DFT results

Within r²SCAN on r²SCAN+rVV10 geometries, a C atom (in C2H6O2Si; bonded to 3 H and O; one of 2 alike) of the adsorbed product of the step O-Si(nPr)(OMe)2* + H → O-Si(OMe)2* + C3H8 (earlier: Si(nPr)(OMe)3 binds at O-H and loses OMe as MeOH) on α-cristobalite SiO2(101) with 4.9 single silanols per nm² (coverage 0.61 per nm²) (remark: the product may have lower forms) is found to have a C Bader charge (ground state) of 0.47 e, a Bader charge of C with the core hole (hole charge included) of -0.57 e, a Bader electrons gained by the adsorbate upon core-hole creation (overestimates the charge transfer) of 0.09 and a spread of the C 1s initial-state shifts across like atoms (highest minus lowest) of 0.10 eV.

Within r²SCAN on r²SCAN+rVV10 geometries, a C atom (bonded to 3 H and C) of intact adsorbed butanal on Ru(0001) slab with an ordered (2×2) overlayer of O adatoms in threefold hcp positions (¼ monolayer) (adsorbed at a surface density of 0.99 × 10¹⁴ per cm²) is found to have a C Bader charge (ground state) of 0.05 e, a Bader charge of C with the core hole (hole charge included) of -1.09 e and a Bader electrons gained by the adsorbate upon core-hole creation (overestimates the charge transfer) of 0.39.